Calculated properties

| Crystal | Case | Functional | Remark | Energy of the transition state relative to the gas-phase reactant [eV] |
|---|---|---|---|---|
| the reaction HCOOH* → COOH* + H* on Ru(0001) precovered with 1.9 (EtCp) per nm² | 1.59 nm² cell | optB88-vdW//rev-vdW-DF2 | the same calculation in rev-vdW-DF2 missed its lab check on clean surfaces' barriers; any barrier to entering the layer is left out | -0.41 |
| dissociation of adsorbed BH$_2$I into adsorbed BHI and H on Mo(111) | - | rev-vdW-DF2 | this method missed its lab check; the path may rise further; only an estimate, as no saddle converged; a reactant or product has no intact minimum; further bonds break past the saddle | -0.60 |